Computed values

Crystal  Symmetry  Case  Functional  Remark  Result
NbRhPtPd  I-4m2  neutral Nb-on-Pd antisite, 32-atom cell, from the pure elements  r2SCAN+SOC  -  energy of formation -0.16 eV
Cd5ZnS2Se4  P31m  (10-10) surface, 18.9 Å film  HSE06 hybrid DFT  -  calculated band gap 2.19 eV
InCu7O4  C2/m  N replacing O (3-fold site), with 25% nitrogen  r2SCAN meta-GGA  -  calculated energy gap between occupied and unoccupied states 0.000 eV
rutile-type ruthenium(IV) oxide  -  Zr replacing Ru, sublattice concentration 1/8  PET-OMAD-S (machine-learned potential)  -  ΔE_sub -5.74 eV
LaAuAgGe2  I-4m2  (100) surface plane, 4.4 Å thick layer  HSE06 hybrid DFT  -  near-Fermi-level density of states (DOS, window half-width ≈ 0.2 eV) 0.340 states/eV per atom
Cd2Zn2S3Se  Cm  -  HSE06 hybrid DFT  -  bulk elastic modulus 63 GPa
TaNiSi  F-43m  -  r2SCAN meta-GGA  -  atomic volume 14.9 Å^3/atom
HfAuN  Pmmn  (100) surface plane, 9.2 Å thick layer  DFT (PBEsol)  -  near-Fermi-level density of states (DOS, window half-width ≈ 0.2 eV) 0.215 states/eV per atom
CaIrB  C2/m  (100) surface plane, 10.4 Å thick layer  TASK  -  near-Fermi-level density of states (DOS, window half-width ≈ 0.2 eV) 0.265 states/eV per atom
CdHg4Se2Te3  I-4m2  (100) surface plane, 4.5 Å thick layer  r2SCAN+D4  -  ionization potential (IP) 5.38 eV
Pd2Pt3Te  C2/m  -  DFT (PBEsol)  -  bulk elastic modulus 205 GPa
Co3Pd  Pm-3m  -  MACE-MPA-0 (machine-learned potential)  without LO-TO splitting  top zone-centre optical mode 211 cm⁻¹